First-principles data

We ran r2SCAN meta-GGA on an O atom (bonded to 2 In and 1 Ga; 3.71 Å from the defect) at an O vacancy (charge +2; the missing O was bonded to 2 In and 2 Zn; nearest metals Zn at 2.3 Å, In at 2.5 Å, Zn at 2.6 Å, In at 3.1 Å and In at 3.3 Å) in amorphous In-Ga-Zn oxide (In:Ga:Zn = 4:2:3) (remark: such values missed their lab check; a learned potential made the glass; the sign means little, as η is near 1) and found that its ¹⁷O QCC (C_Q) is -3.24 MHz and its quadrupole asymmetry parameter η is 0.95.

When a pair of carbon interstitials in molybdenum (space group Im-3m, No. 229) (108-site supercell, C–C distance 2.45 Å, 3 shared host neighbors, each C coordinated by 6 Mo) is calculated with PBEsol on rescaled r²SCAN geometries (remark: not checked against measurements; the interaction reaches far, so further shells and periodic images may matter), the binding energy of the complex (positive if association is favoured) is -0.591 eV.